* monoclinic WO5Se (space group P2_1/m): r²SCAN+D4 enthalpy of formation -1.61 eV atom⁻¹
* MgBeBN (space group P-3m1), (10-10) surface: DFT (r2SCAN) surface formation energy 1.86 J/m2
* orthorhombic Fe5O8 (space group Cmc2_1): DFT (r2SCAN) calculated bandgap energy 0.19 eV
* orthorhombic MoZr2C3 (space group Immm): DFT (r2SCAN) calculated bandgap energy 0.00 eV
* cubic Rh2Ta4C (space group Fd-3m): DFT (r2SCAN) orientationally averaged coefficient of linear thermal expansion αL at 300 K from fully quasiharmonic r²SCAN calculations 7.1 10⁻⁶/K, percentage of the positive CTE contribution offset by negative-Grüneisen modes at 300 K (r2SCAN) 0.00 %, thermal mismatch stress per kelvin on silicon (r2SCAN thermal expansion) 1.61 MPa/K
* trigonal Sc3As2Te (space group P-3m1), (01-13) surface plane: DFT-PBEsol surface formation energy 0.79 J/m2
* trigonal GaLaN2 (space group P3_121): HSEsol calculated bandgap energy 3.82 eV
* orthorhombic Ga2Be2Nb3Si2 (space group Immm): DFT (r2SCAN) net spin moment 0.00 μB/atom
* monoclinic Nb2Ti2Ba2KRbO12 (space group Pm): hybrid DFT (HSE06) calculated band gap with SOC 3.80 eV
* tetragonal Pt2Si (space group I4/mmm): r²SCAN, from the optical spectrum plasma frequency of the conduction electrons 7.42 eV
* hexagonal InAuLi (space group P6_3/mmc): DFT (r2SCAN) G 19 GPa, modulus of elasticity 53 GPa
* CaTa2NbON5 (space group P31): hybrid DFT (HSE06) net spin moment 0.00 μB/atom